1. half-Heusler TiCoSb (F-43m), +1.6% biaxial strain in the (001) plane: PET-OMAD-S (machine-learned potential) energy relative to the unstrained cell 7.455 meV/atom, mean in-plane stress, positive in tension 4.441 GPa
2. TaNbCo4Al6 (I4/mmm): PBEsol+SOC density of states within about 0.4 eV of the Fermi level 0.529 states/eV per atom
3. AsB4P2Sb (P-4m2): PET-OMat-S (machine-learned potential) volume 14 Å³ per atom
4. Br6LaRbSn (P312), biaxially strained by +2% in the (11-20) plane, cell otherwise fixed: sX-LDA calculated smallest direct gap 3.975 eV